r2SCAN+rVV10 run on SnTaMoS6 in P3m1, at 3 GPa finished: cell volume per atom = 19 Å³/atom
HSE12+SOC run on monoclinic La8P4Se2S in C2/m, monoclinic, -0.8% uniaxial strain along [010] finished: calculated E_gap = 0.0 eV
MS1 run on BaSn2O3 in C2/c, at 2 GPa finished: strong-absorption edge at α = 10 × 10⁴ cm⁻¹ = 2.174 eV, spectral reflectance at 589 nm = 23.57 %, refractive index at a wavelength of 589 nm = 2.815, k (589 nm) = 0.422, refractive index at a wavelength of 193 nm = 1.632, k (193 nm) = 1.122
TASK run on tetragonal W3MoO12 in I4mm, tetragonal, +2.4% uniaxial strain along [100] finished: median of the optical transition energies = 5.191 eV